DFT results

the gas-phase dissociation HfF(NMe2)3 → HfF(NMe2)2 + NMe2
functional: PBE0-D3(BJ)//ωB97X-D3(BJ)
remark: not checked against measurements
0 K bond dissociation energy: 3.92 eV

reaction HfCl₄(PH₃)(g) → HfCl₃(PH₃)(g) + Cl(g)
functional: ωB97M-V//ωB97X-D3(BJ)
remark: not checked against measurements
0 K bond dissociation energy: 5.09 eV